Fm-3m Pt(100) on P42/n Hf3Ge(100) by r2SCAN+rVV10 -> work of separation 5.79 J/m², shortest distance across 2.50 Å, contact potential 2.16 eV
P4/mmm TiAlN2(110) [rock salt (100)] on Pnma Li3PO4(101), fit 2 by r2SCAN+rVV10 (remark: this method failed a lab check: work of separation) -> work of separation 0.921 J/m²
P63mc GaN(11-20) on I-42d CaGeN2(001) by r2SCAN+rVV10 -> work of separation 3.18 J/m², shortest distance across 1.89 Å, interface dipole 1.98 eV
P2/c MgWO4(010) on P41212 TeO2(101) by r2SCAN+rVV10 -> work of separation 0.660 J/m², shortest distance across 2.18 Å, interface dipole 0.450 eV
Fm-3m Cu(100) on Pna21 ZnSiN2(100), fit 2 by r2SCAN+rVV10 (remark: this method failed a lab check: work of separation) -> work of separation 2.19 J/m²
P42/nmc Zn3P2(100) on Fm-3m MgSe(100), fit 2 by r2SCAN+rVV10 -> work of separation 0.813 J/m², shortest distance across 2.51 Å, interface dipole 1.15 eV
Pca21 HfO2(110) on F-43m GaAs(110) by r2SCAN+rVV10 -> work of separation 0.907 J/m², shortest distance across 1.79 Å, interface dipole -1.02 eV
Fd-3m ScNi2(110) on Fm-3m Ca(110) by r2SCAN+rVV10 -> work of separation 2.31 J/m², shortest distance across 2.73 Å, contact potential 1.32 eV
I-4 Ni3P(110) on I-42d MgGeAs2(001) by r2SCAN+rVV10 (remark: this method failed a lab check: work of separation) -> work of separation 1.74 J/m²
Fd-3m MgAl2O4(110) on P-43m Cu3TaTe4(110) by r2SCAN+rVV10 -> work of separation 0.800 J/m², shortest distance across 1.90 Å, interface dipole 0.438 eV
Fm-3m Ag(100) on Pnma Mg2SiO4(101), fit 2 by r2SCAN+rVV10 (remark: this method failed a lab check: work of separation) -> work of separation 0.982 J/m²
F-43m InP(110) on Fddd Ag2SO4(011) by r2SCAN+rVV10 -> work of separation 1.17 J/m², shortest distance across 2.19 Å, interface dipole 0.0538 eV